{"formula": "hydrogen-passivated Si(100)-2×1 surface with a single H on every dimer atom", "case": "surface Si atom (bonded to H and 2 Si, and to C of the adsorbate; 0.1 Å above the adsorbate-free surface's top heavy atom) beside reacted GaMe3 (split into C2H6Ga (on Si) and CH3 (on Si)), areal coverage of 0.85 per square nanometer", "xc": "HSE06 ΔSCF on r2SCAN+rVV10 geometries", "remark": "its lab check passed, but had no case like this; other products may be lower", "Si 2p3/2 core ionization energy (relative to the vacuum level of the surface with no adsorbate, calibrated using one experimental peak) [eV]": 104.44, "Si 2p3/2 binding energy shift relative to the substrate peak [eV]": 0.53}
{"formula": "zinc-blende SiGe", "sg": "F-43m", "case": "Cr_{Si}, atomically ordered alloy, net magnetization 2 μB/cell (q = 0), 3 μB/cell (q = -1)", "xc": "r2SCAN meta-GGA", "remark": "may be a broken-symmetry spin state; such values missed their lab check", "luminescence band width at 0 K for capture of a hole by the defect with charge -1 [eV]": 0.09}